With HSE06@PBE, we obtain for the Rb4PdPtC4 (0 1 0) surface (C2/m) (film thickness 8.0 Å) a valence band maximum below the vacuum level of 3.35 eV.
With DFT-LDA, we obtain for the inverse Heusler Mn2CoSi (1 1 0) surface (film thickness 4.0 Å) a work function Φ of 3.96 eV.
With GGA-PBE, we obtain for the RuB2-type osmium diboride (1 0 0) surface (film thickness 7.2 Å) (remark: doubtful: it includes the strain energy of another functional's geometry) a γ_surf of 2.58 J m⁻².
Calculations on a neutral Mg interstitial in Pb2Mg3As2O2 (I4/mmm) (supercell size: 36 atoms) with HSE yield a calculated widest gap in the density of states around EF of 0.863 eV and a calculated gap between the highest occupied and lowest unoccupied levels of 0.863 eV.
With DFT-LDA, we obtain for Ag2HgSiTe4 (I-42m) a unit cell dimension a of 6.227 Å, a cell length c of 12.29 Å, a D_calc of 6.655 g/cm³, an average nearest-neighbour interatomic distance of 2.614 Å and a shortest interatomic distance of 2.539 Å.
With GGA-PBEsol, we obtain for the (010) surface of Ga (Cmce) (7.6 Å film) an average DOS within approximately ±0.2 eV of the Fermi level of 0.402 states/eV per atom.
With r²SCAN, we obtain for InGa3PAs2Sb (Pmm2) (remark: doubtful: it includes the strain energy of another functional's geometry) a ΔEf of -0.37 eV/atom.
With GGA-PBE, we obtain for SiO2 (silica) (P1) a unit cell dimension a of 4.963 Å, a unit-cell edge length b of 7.145 Å and a cell length c of 7.148 Å.
With GGA-PBE, we obtain for RhCoAl2 (P4/mmm) an average DOS within approximately ±0.2 eV of the Fermi level of 0.327 states/eV per atom, a ⟨vF⟩ of 3.794 10⁵ m/s, a spin polarisation near the Fermi level of 29.22 % and a largest atomic spin magnetic moment of 0.340 μ_B.
Calculations on a neutral vacancy on the Sr sublattice in SrPtGe3 (I4mm) (supercell size: 25 atoms) with GGA-PBEsol yield an average DOS within approximately ±0.4 eV of the Fermi level of 0.356 states/eV per atom.
Calculations on InGa3SbP3 (R3m) with PBEsol+D3(BJ)-ATM yield a ΔEf of -0.19 eV/atom.
Calculations on Te2Se (P1) with PBE+D3 (remark: doubtful: it includes the strain energy of another functional's geometry) yield a ΔH_mix from the P3121 end members Te and Se of -22.51 meV per atom.